{"formula": "MgO", "sg": "Fm-3m", "case": "Na on Mg's site next to a vacancy of Mg, charge +1, spin 2, about C2v symmetry", "xc": "PBEsol on HSE06 geometries", "total spin-up minus spin-down population of the Mg atoms [electrons]": -0.04, "total spin-up minus spin-down population of the Na atoms [electrons]": 0.00, "total spin-up minus spin-down population of the O atoms [electrons]": 4.04}